DFT results

* Zn4SeS3 (space group No. 215), Zr_Zn center, alloy with ordered site occupancies: r2SCAN meta-GGA Zr–S nearest-neighbour bond length for charge +1 2.49 angstrom, displacement of Zr from the lattice site in charge state +1 0.10 angstrom, Zr–S nearest-neighbour bond length for charge 0 2.53 angstrom, displacement of Zr from the lattice site in charge state 0 0.08 angstrom